{"compound": "clean Rh(111) surface", "system": "band of the rock of CH3 bonded to C (mixed with the C-C stretch of CH3 bonded to C; the 2nd highest in wavenumber of 3 such; one mode per cell) at the reacting site before the step Et* + H* → C2H6 (earlier: C2H6 dissociates at a bond to H), simulation cell of 1.0 nm²", "method": "DFT-PBEsol", "remark": "such values missed their lab check in r2SCAN+rVV10", "harmonic frequency [cm-1]": 952}
{"compound": "bare Ir(111)", "system": "band of the bend of CH bonded to two C and Ir (mixed with the bend of CH bonded to two C and Pt; C-C stretch of CH bonded to two C and Pt; the highest in wavenumber of 6 such; one mode per cell) at the reacting site after the step Pt(MeCp)Me3 → Pt(MeCp)Me2* + Me*, 1.0 nm² cell", "method": "r2SCAN+rVV10", "remark": "such values missed their lab check in r2SCAN+rVV10; other bonds also changed, which the equation doesn't show; the product may have lower forms", "harmonic frequency [cm-1]": 1279, "harmonic wavenumber ν̃ of the deuterated analogue (D instead of H) [cm-1]": 1184}
{"compound": "zinc-blende GaAs", "space_group": "F-43m", "system": "Li on Ga's site, charge -2, Td symmetry, local vibrational mode: the only one, 3-fold degenerate", "method": "HSE06 at r2SCAN's lattice", "harmonic frequency calculated in the 64-atom host supercell with one k-point [cm-1]": 454}
{"compound": "C", "space_group": "Fd-3m, cubic", "system": "nearest-neighbor Al(C)–O(C) pair, charge -2, C1 symmetry, local vibrational mode: the only one, mainly a stretch of C-O", "method": "DFT-r2SCAN", "harmonic vibrational frequency [cm-1]": 1549, "harmonic wavenumber after ¹⁶O → ¹⁸O isotopic substitution of the defect's oxygen [cm-1]": 1509, "harmonic frequency with ¹³C replacing one ¹²C atom 1.28 Å from the defect's O [cm-1]": 1521}